DFT results

[DFT-r2SCAN] amorphous InGaZnO4 (cooled at 3 K/ps), O atom (bonded to 1 In and 2 Ga; 2.94 Å from the defect) at an O vacancy holding one H (charge +1; as H on metal; the missing O was bonded to 3 In; nearest metals In at 2.1 Å, In at 2.1 Å, In at 2.2 Å, Zn at 2.9 Å and Ga at 3.4 Å) (remark: such values missed their lab check; a learned potential made the glass): ¹⁷O quadrupolar coupling constant C_Q = 6.02 MHz, quadrupolar asymmetry = 0.42
[transition-state theory on r²SCAN+rVV10] amorphous SiO2 with 4.1 OH per nm², MoF6 adsorbed on a full inhibitor layer of (dimethylamino)trimethylsilane (bound by SiMe3(NMe2) + H* → SiC3H9* + C2H7N; 2.8 per nm²), 1.45 nm² cell, gas at 10 Pa (remark: not checked against measurements; one patch of a glass that a learned potential made; the slab has a lower form; with estimated vibrations): log10(equilibrium coverage) of the molecularly adsorbed species at 400 °C, as a fraction of sites and with reactions neglected = -9.6